First-principles data

DFT (r2SCAN) run on LaZrPd6 (space group P4/mmm), neutral Pd on the Zr site, 32-atom cell finished: average outward displacement of the defect's nearest neighbors = 0.001 Å, maximum host-atom displacement = 0.080 Å
TASK run on GaAlSe3 (space group Cmc2_1), free-standing 2D crystal, 1 layer finished: computed band gap = 3.3 eV